Calculations on FeNiSeTe (P6̄m2) (4 + 4 superlattice) with GGA-PBE yield a ρ of 7.671 g/cm^3, a mean distance to the closest neighbouring atom of 2.525 Å, a unit cell dimension a of 3.928 Å, a unit-cell parameter c of 20.81 Å, a mean bond length at the Fe site for 8-fold coordination of 2.610 Å and a mean bond length at the Ni site for 8-fold coordination of 2.614 Å.
With r²SCAN, we obtain for Na₂TaNbO₆ (R3) a ρ of 5.813 g/cm^3, a mean distance to the closest neighbouring atom of 2.006 Å, a unit cell dimension a of 5.481 Å, a unit-cell parameter c of 13.70 Å and a mean bond length at the Na site for 6-fold coordination of 2.465 Å.
With GGA-PBEsol, we obtain for Sr₂HfTaO₆ (P4/mmm) (1 + 1 superlattice) a ρ of 7.832 g/cm^3, a mean distance to the closest neighbouring atom of 2.188 Å, a unit cell dimension a of 4.058 Å, a unit-cell parameter c of 8.120 Å, a mean bond length at the Ta site for 6-fold coordination of 2.020 Å and a mean bond length at the Hf site for 6-fold coordination of 2.039 Å.
With GGA-PBEsol, we obtain for Sn2Ge2SeSTe2 (P4mm) (2 + 2 superlattice) a ρ of 5.892 g/cm^3, a mean distance to the closest neighbouring atom of 2.733 Å, a unit cell dimension a of 4.147 Å, a unit-cell parameter c of 24.55 Å, a mean nearest-neighbour distance of Se of 2.597 Å and a mean nearest-neighbour distance of S of 2.435 Å.
With GGA-PBE, we obtain for AgNi₂In (P4/mmm) a ρ of 9.513 g/cm^3, a mean distance to the closest neighbouring atom of 2.712 Å, a unit cell dimension a of 4.066 Å, a unit-cell parameter c of 3.591 Å and a mean bond length at the Ni site for 12-fold coordination of 2.767 Å.
With GGA-PBEsol, we obtain for BaNiPdAs₂ (P2/m) (2 + 2 superlattice) a ρ of 7.343 g/cm^3, a mean distance to the closest neighbouring atom of 2.591 Å, a unit cell dimension a of 4.284 Å, a lattice constant b of 4.230 Å, a unit-cell parameter c of 22.57 Å and a β (conventional cell) of 90.23 degrees.
Calculations on Sn₂Pb₂S₂SeTe (Pm) (2 + 2 superlattice) with GGA-PBEsol yield a ρ of 6.897 g/cm^3, a mean distance to the closest neighbouring atom of 2.829 Å, a unit cell dimension a of 4.295 Å, a lattice constant b of 4.232 Å, a unit-cell parameter c of 12.22 Å and a β (conventional cell) of 90.78 degrees.
With rev-vdW-DF2, we obtain for Sn₂Pb₂SSe₃ (Pm) (2 + 2 superlattice) a ρ of 6.848 g/cm^3, a mean distance to the closest neighbouring atom of 2.838 Å, a unit cell dimension a of 4.378 Å, a lattice constant b of 4.253 Å, a unit-cell parameter c of 12.07 Å and a β (conventional cell) of 96.55 degrees.
With DFT-LDA, we obtain for FeCoPd₂B₄ (Pm) a ρ of 8.884 g/cm^3, a mean distance to the closest neighbouring atom of 1.960 Å, a unit cell dimension a of 3.949 Å, a lattice constant b of 3.031 Å, a unit-cell parameter c of 5.792 Å and a β (conventional cell) of 90.20 degrees.
Calculations on EuSrAu₂As₂ (P3̄m1) with GGA-PBEsol yield a ρ of 9.304 g/cm^3, a mean distance to the closest neighbouring atom of 2.796 Å, a unit cell dimension a of 4.431 Å, a unit-cell parameter c of 8.221 Å and a mean bond length at the Au site for 3-fold coordination of 2.559 Å.
Calculations on chalcopyrite magnesium germanium arsenide with r²SCAN yield a ρ of 4.158 g/cm^3, a mean distance to the closest neighbouring atom of 2.482 Å, a unit cell dimension a of 5.957 Å, a unit-cell parameter c of 11.11 Å and a mean bond length at the Mg site for 4-fold coordination of 2.612 Å.
Calculations on ZrClF (P6₃/mmc) with DFT-LDA yield a ρ of 3.794 g/cm^3, a mean distance to the closest neighbouring atom of 2.189 Å, a unit cell dimension a of 4.222 Å, a unit-cell parameter c of 8.260 Å and a mean bond length at the Zr site for 2-fold coordination of 2.065 Å.
With GGA-PBEsol, we obtain for CoNiSi₂Ge₂ (R3m) (2 + 2 superlattice) a ρ of 6.436 g/cm^3, a mean distance to the closest neighbouring atom of 2.314 Å, a unit cell dimension a of 3.863 Å, a unit-cell parameter c of 19.11 Å, a mean bond length at the Si site for 4-fold coordination of 2.342 Å and a mean bond length at the Ge site for 4-fold coordination of 2.405 Å.
Calculations on ZrTi (P6̄m2) (3 + 3 superlattice) with GGA-PBEsol yield a ρ of 5.910 g/cm^3, a mean distance to the closest neighbouring atom of 2.913 Å, a unit cell dimension a of 3.039 Å, a unit-cell parameter c of 14.65 Å, a mean bond length at the Zr site for 12-fold coordination of 3.091 Å and a mean bond length at the Ti site for 12-fold coordination of 2.958 Å.
With GGA-PBEsol, we obtain for In₆AsPSb₄ (P3m1) (2 + 2 superlattice) a ρ of 5.546 g/cm^3, a mean distance to the closest neighbouring atom of 2.706 Å, a unit cell dimension a of 4.489 Å, a unit-cell parameter c of 43.99 Å, a mean bond length at the As site for 4-fold coordination of 2.687 Å and a mean bond length at the P site for 4-fold coordination of 2.646 Å.
With GGA-PBE, we obtain for ScInGaAlO₆ (R3) (2 + 2 superlattice) a ρ of 5.438 g/cm^3, a mean distance to the closest neighbouring atom of 1.964 Å, a unit cell dimension a of 5.211 Å, a unit-cell parameter c of 27.46 Å, a mean bond length at the In site for 6-fold coordination of 2.195 Å and a mean bond length at the Sc site for 6-fold coordination of 2.140 Å.